Calculated properties

Formula	Symmetry	System	measured	Theory	Computed VBM–CBM gap [eV]
gold(I) sulfide	Pn-3m, cubic	under 4 GPa pressure	-	M05-2X	5.13
BaCu	Cmcm	on the lattice of BaZn	-	HSE06	0.00
ilmenite-type NaNbO3	R-3	+1% biaxial strain in the (0001) plane	unstrained NaNbO3 (orthorhombic perovskite, Pbcm): band gap = 3.45 eV	GLLB-SC	6.67
HfNH	F-43m	-	-	r2SCAN	2.40
In2Al4AsPSb4	Cm, monoclinic	-	-	HISS+SOC	0.44
intermetallic SrCa3Cu	Pm-3m, cubic	-	-	HSE06	0.00
Al3As2Sb	P3m1, trigonal	-	-	mTASK	1.83
La2AgIn3	P3m1	at 1.5 GPa	-	HISS	0.00